DFT results

crystal  system  theory  remark  C_Q(¹⁷O) [MHz]  electric-field-gradient (EFG) asymmetry η
a-InGaZnO4 cooled at a rate of 3 × 10¹² K/s  O atom (bonded to 1 In, 1 Ga and 2 Zn; 2.78 Å from the defect) at an O vacancy holding one H (charge -1; as H on metal; the missing O was bonded to 3 Ga; nearest metals Ga at 1.9 Å, Ga at 2.4 Å, Ga at 2.5 Å, Ga at 2.7 Å and Zn at 3.4 Å)  r²SCAN  such values missed their lab check; a learned potential made the glass; it may ionize in a larger cell; metals trap two of the electrons, and in HSE06 such forms are almost never as stable as charge +1  -3.77  0.42